{"compound": "AgYTe₂", "space_group": "P4̄2₁m", "system": "positive charge carriers (holes)", "method": "HSE06 + spin-orbit coupling", "(S²σ/τ)_max at T = 300 K subject to abs(S) ≥ 100 μV/K [×10¹⁰ W/(m K² s)]": 5.5, "(S²σ/τ)_max at T = 600 K subject to abs(S) ≥ 100 μV/K [×10¹⁰ W/(m K² s)]": 19}